Computed values

wurtzite GaN [P63mc], Be on Ga's site next to Ge on Ga's site, charge 0, atom: Be with 4 N at 1.79 to 1.93 Å, part of the defect by r2SCAN ΔSCF (remark: such values missed their lab check, which had only other elements) => Be 1s core-level binding energy shift relative to substitutional Be on the Ga site in charge state -1 0.52 eV
wurtzite BeO [No. 186], defect pair of an O monovacancy and the H interstitial, charge -3, atom: Be with 1 H at 1.33 Å, 1 O at 1.80 Å and 4 Be at 1.89 to 2.04 Å, 1.3 Å from the defect by PBEsol ΔSCF on r2SCAN geometries (remark: such values missed their lab check, which had only other elements) => Be 1s XPS chemical shift relative to the defect-free host -5.38 eV
cubic InP [No. 216], defect pair of Be incorporated on the In sublattice and Si incorporated on the In sublattice, charge 0, atom: Be with 4 P at 2.22 to 2.37 Å, part of the defect by HSE06 ΔSCF on r2SCAN geometries (remark: such values missed their lab check, which had only other elements; one k-point can split like atoms by about 0.3 eV) => Be 1s core-level binding energy shift relative to substitutional Be on the In site in charge state -1 0.44 eV
4H-SiC [No. 186], defect pair of Be incorporated on the Si sublattice and Ga incorporated on the Si sublattice, 4H polytype, charge -1, on the Si site with 4 C at 1.89 to 1.90 Å, atom: Be with 4 C at 1.82 to 2.20 Å, part of the defect by HSE06 ΔSCF on r2SCAN geometries (remark: such values missed their lab check, which had only other elements; the ground state's spin is unsure) => Be 1s core-level binding energy shift relative to substitutional Be on the Si site in charge state -2 0.89 eV